Calculated properties

r²SCAN run on hcp Al (P63/mmc), +3.6% shear strain between [0001] and [11-20] finished: calculated band gap = 0.0 eV [measured: unstrained Al (Fm-3m): band gap 0 eV (a metal, no gap)]
PBEsol run on Ag2 Cu4 Pt1 (Imm2), under uniaxial strain of +1.2% in the [100] direction finished: calculated band gap = 0.0 eV
r²SCAN run on Cs1 Na2 Sb1 (Fm3̄m) finished: bulk modulus = 19 GPa
HSE06 run on In1 O4 W1 (P3̄m1), biaxial ε∥ = -2%, (101̄0) plane finished: lattice constant c = 7.420 Å, density = 5.433 g/cm³, mean distance to the nearest neighbour = 1.893 Å, shortest distance from W to its first shell of neighbours = 1.736 Å, longest distance from W to its first shell of neighbours = 1.793 Å, strain normal to the (10-10) plane = 1.330 %
TASK run on Ba1 Ca1 H1 N1 (P6₃mc), +2.4% strain along the [0001] axis, no transverse cell relaxation finished: mean electron effective mass = 2.88 electron masses
r²SCAN run on Cd2 Mn1 N4 P1 (Fmm2) finished: net magnetic moment = 0.0 μB per atom
r²SCAN run on Ag1 Br6 Ti1 (P1̄) finished: density = 4.203 g/cm³, mean distance to the nearest neighbour = 2.511 Å, lattice constant a = 5.974 Å, lattice constant b = 6.948 Å, lattice constant c = 7.099 Å, mean distance from the Br site to its first shell of neighbours = 2.552 Å
PET-MAD-S 1.6 (machine-learned potential) run on Al2NbVO8 (Pmma), +1.2% biaxial strain in the (001) plane finished: energy relative to the unstrained cell = 1.325 meV/atom, mean in-plane stress, positive in tension = 1.541 GPa
HSE06 run on Au1 La1 (P6₃/mmc) finished: volume = 31 Å³ per atom
MEAM (force field) run on Co2 Fe3 Mn6 Ni1 (Cm), biaxial ε∥ = +0.5%, (001) plane finished: energy relative to the unstrained cell = 0.367 meV/atom, mean in-plane stress, positive in tension = 0.976 GPa
r2SCAN+rVV10 run on Br1 Cl2 Li2 Rb1 (Immm), +1.6% strain along the [010] axis, no transverse cell relaxation finished: mean electron effective mass = 0.40 electron masses
LDA (VWN) run on As1 S3 Si1 (C2/m) finished: hole mass (harmonic mean over directions) = 1.077 m_e
HSE06 run on Al5P2AsSb2 (Imm2) finished: calculated band gap = 1.5 eV
PBEsol run on In4 Pd1 Zn1 (P4/mmm) finished: volume = 22 Å³ per atom
SOGGA11 run on Al1 Cu1 Pt1 Ti1 (F4̄3m) finished: formation energy = -0.8 eV per atom
r²SCAN run on MgHgS2 (C2/c) finished: transverse speed of sound in a polycrystal = 1.599 km/s, elastic Debye temperature = 189.3 K
r²SCAN run on Ge1 P1 Pt5 (P4/mmm) finished: density = 16.73 g/cm³, mean distance to the nearest neighbour = 2.519 Å, lattice constant a = 3.898 Å, lattice constant c = 7.050 Å, mean distance from the Ge site to its 12 nearest neighbours = 2.821 Å
rMS-RPBEl run on Ag1 Li1 Pb2 S3 (Cm) finished: hole mass (harmonic mean over directions) = 0.597 m_e
HISS run on Ir3Zn4 (R-3m) finished: density of states within about 0.2 eV of the Fermi level = 0.387 states/eV per atom
LDA run on Al6 As1 N2 P3 (P3m1), biaxial ε∥ = -1%, (0001) plane finished: calculated band gap = 0.0 eV
PET-OMat-S (machine-learned potential) run on TiO (P-62m), -0.75% biaxial strain in the (0001) plane finished: energy relative to the unstrained cell = 1.757 meV/atom, mean in-plane stress, positive in tension = -3.588 GPa
r²SCAN run on Hf1 Ni1 (Pm3̄m), constrained to the NiTi lattice finished: net magnetic moment = 0.0 μB per atom
PBEsol run on CaAuAs (P-6m2), +1.2% uniaxial strain along [1-100] finished: density of states within about 0.2 eV of the Fermi level = 0.295 states/eV per atom, mean Fermi velocity = 4.520 10⁵ m/s, energy relative to the unstrained cell = 0.883 meV/atom, uniaxial stress, positive in tension = 1.064 GPa
PBEsol+SOC run on Ni4 Pt5 Ti1 (P4/mmm) (remark: doubtful) finished: net magnetic moment = 0.3 μB per atom